HfTaTi2O8 [No. 12], +4.5% (001) biaxial strain | HSE06 | calculated VBM–CBM gap: 0.0 eV
AuAg [Pm-3m] | WC | volume: 17 Å^3/atom
CH7Al3O [No. 2], same cell size and shape as CH7Ga3O | r²SCAN+D3(BJ) | average electron effective mass: 1.26 m_e
C6N6O3 [No. 4], biaxially strained by +2.25% in the (001) plane, cell otherwise fixed | r²SCAN+D3(BJ) | average electron effective mass: 2.83 m_e
NbTiS2Se2 [No. 160], at 3 GPa | HSE06 | DOS within ~0.2 eV of E_F: 0.340 states/eV per atom
Sr3B2O6 [No. 167] | MACE-MPA-0 (machine-learned potential) | elastic stiffness constant C11: 164.2 GPa | elastic stiffness constant C12: 102.2 GPa | elastic stiffness constant C13: 41.16 GPa | elastic stiffness constant C33: 76.46 GPa | elastic stiffness constant C44: -39.22 GPa
MnGa2Al6 [P-62m] | mBEEF (remark: doubtful) | DOS within ~0.2 eV of E_F: 0.290 states/eV per atom
RbKCuAs [No. 11] | r2SCAN | average electron effective mass: 0.42 m_e
Ge2Si3C2 [No. 160], at 4.5 GPa | LDA | DOS within ~0.4 eV of E_F: 0.154 states/eV per atom
Mg3La3Pt2Pd [No. 189] | PBEsol | E_f: -0.8 eV per atom
ZrS2O6 [No. 164], same cell size and shape as ZrSe2O6 | GW (G0W0 from r²SCAN) | calculated VBM–CBM gap: 5.3 eV
Co2Fe4Ni3 [No. 12], same cell size and shape as Co2Pt4Ni3 | PBEsol | calculated VBM–CBM gap: 0.0 eV
Sr2CuO3 [Immm], +3% biaxial strain in the (100) plane | SevenNet-0 (machine-learned potential) | energy difference ΔE with respect to the unstrained lattice: 17.91 meV per atom | mean in-plane stress σ_∥ (positive = tensile): 6.098 GPa
SrZrTi2O7 [No. 5] | B1WC | calculated VBM–CBM gap: 5.5 eV
ScTiNi [No. 62] | HSE06 | Debye temperature from elastic constants: 410.4 K
Ba3Hg4Ge2 [C2/m] | r2SCAN | DOS within ~0.2 eV of E_F: 0.416 states/eV per atom
ZnSiP2 [Pna21] | MS2 | optical transition energy (median): 4.911 eV
NbCdI4 [C2/m] | TASK (remark: doubtful: a missing or small moment may come from starting with too little spin, or none) | DOS within ~0.2 eV of E_F: 0.758 states/eV per atom
A15 V3Co, +1% uniaxial strain parallel to [110] | HSE03 | calculated VBM–CBM gap: 0.0 eV
Co5Al4 [No. 139] | PBEsol+DMFT | maximum PM-phase persistent d-shell moment: 0.522 Bohr magnetons | maximum equal-time d-shell moment: 1.472 Bohr magnetons | mass enhancement factor: 1.853
Hf5CrN6 [No. 12] | PBEsol (remark: not the ground state) | spin polarization ratio near the Fermi energy: 12.38 %
C22H18O2 [P-1], at 0.5 GPa | non-SCC DFTB+LJ (tight binding) | calculated minimum direct band gap: 3.248 eV
Na2Mn3Cl8 [R-3m], spins parallel | HSE06+BSE | n at 589 nm including e–h interaction: 1.764
CdZn3Se3Te [No. 46] | PET-MAD-S 1.6+D3(BJ) (machine-learned potential) | bulk modulus B_0: 55 GPa
CeSeF [No. 129] | PBEsol | E_f: -2.8 eV per atom
RuGa2 [No. 70], +1% (001) biaxial strain | r2SCAN | energy difference ΔE with respect to the unstrained lattice: 2.379 meV per atom | mean in-plane stress σ_∥ (positive = tensile): 2.901 GPa
Pt3TiTeSe7 [No. 8] | HSE06+D3(BJ) (remark: doubtful: it includes the strain energy of another functional's geometry) | E_f: -0.6 eV per atom
MgCdCoAs2O8 [No. 1], -0.8% (001) biaxial strain | HSE06 | net spin moment: 0.2 μ_B/atom
ordered AlP0.75As0.25 [No. 160], same cell size and shape as Ga4P3As | HSE06 | average electron effective mass: 0.31 m_e
Ni5InP [No. 123] | PBEsol | bulk modulus B_0: 194 GPa
ordered Mg0.5Hg0.5Se [No. 122] | LDA | calculated minimum direct band gap: 0.622 eV
Pd2Cu13 [P-1], -1.5% biaxial strain in the (001) plane | r2SCAN | distance from Cu to its farthest first-shell neighbor: 2.657 Å | strain perpendicular to the (001) plane: 2.002 %